Computed values

With r2SCAN meta-GGA, we obtain for monoclinic Ir2SrSb2 [P21/m] a states at the Fermi level per eV per atom of its element (Sr 4d) of 0.33, a states at the Fermi level per eV per atom of its element (Ir 5d) of 0.61, a states at the Fermi level per eV per atom of its element (Sb 5s) of 0.034 and a states at the Fermi level per eV per atom of its element (Sb 5p) of 0.32. With r2SCAN+rVV10, we obtain for triclinic MnC10O2N8H8 [P-1] a shear modulus of 8.7 GPa, a Young's modulus of 22.6 GPa, a Poisson ratio of 0.30, a density of 1.76 g/cm³, a hydrostatic bulk modulus of 12.5 GPa and a universal anisotropy index of 4.7.